When gaseous RhCp(chd) (name: (1,3-cyclohexadiene)(cyclopentadienyl)rhodium) is calculated with ωB97M-V without VV10//ωB97X-D3(BJ), the molecular dipole moment is 0.40 D. We ran PBE0-D3(BJ) on gaseous Ir(nacnac)3 (nacnac: N,N'-dimethyl-2,4-pentanediiminato) and found that its μ is 0.00 D, its HOMO level is -4.64 eV, its theoretical ΔE_HOMO-LUMO is 4.42 eV, its zero-point vibrational correction is 1549.8 kJ/mol, its S°_298 is 788 J/(mol K) and its harmonic IR peak position of the most intense band is 1570 1/cm. We ran scalar-relativistic r²SCAN on the Cd–Te pair (neutral atoms, isolated) (most stable electronic state found, plus sign indicates excess positive charge on the Te side) and found that its dipole moment function μ(R) at R = 2.4 Å is -4.83 D and its dipole moment function μ(R) at R = 2.6 Å is -5.18 D. When gaseous GaMe2(SiCl3) (name: dimethyl(trichlorosilyl)gallium) is calculated with ωB97M-V without VV10//ωB97X-D3(BJ), the molecular dipole moment is 3.10 D.